Calculated properties

Formula  Space group  Theory  Calculated energy gap [eV]
In2SeS  P3m1  HSE06@PBE  1.16